Computed values

Formula & Space group & Case & Method & Remark & Surface energy [J/m2] \\
\hline
Hf2ZnIn(110) surface & P4/mmm, no. 123 & film thickness 10.7 Å & PET-OMAD-S (machine-learned potential) & - & 1.63 \\
MgRhNiIn(110) surface & F-43m, no. 216 & film thickness 6.6 Å & PET-OMat-S (machine-learned potential) & - & 1.20 \\
Ti4W(001) surface & P21/m, no. 11 & film thickness 13.8 Å & GGA-PBEsol & - & 2.07 \\
Sc4PdGa3(110) surface & P4/mmm, no. 123 & film thickness 9.4 Å & GGA-PBEsol & - & 1.38 \\
Cu2GeO3 & Cc & (010) surface, 10.6 Å film & r²SCAN & - & 0.69 \\
CsTl2NbTe4(100) surface & I-42m, no. 121 & film thickness 16.4 Å & MACE-MPA-0 (machine-learned potential) & - & 0.11 \\
Na2CdTiO4 & I-4 & (100) surface, 7.6 Å film & HSE & - & 0.96 \\
NbAu4 & I4/m & (101) surface, 10.5 Å film & PET-OMat-S (machine-learned potential) & - & 1.30 \\
Y3CBi(10-10) surface & P63/mmc, no. 194 & film thickness 17.5 Å & LDA & doubtful: it includes the strain energy of another functional's geometry & 0.81 \\
Pd2GeSi(110) surface & P4mm, no. 99 & film thickness 14.5 Å & OFR2 & doubtful: it includes the strain energy of another functional's geometry & 0.82 \\
HgGa4As4S & R3m & (11-20) surface, 6.0 Å film & AM05 & doubtful: it includes the strain energy of another functional's geometry & 0.57 \\
Hf2Ru(101) surface & P4/mmm, no. 123 & film thickness 12.3 Å & optPBE-vdW & doubtful: it includes the strain energy of another functional's geometry & 2.33 \\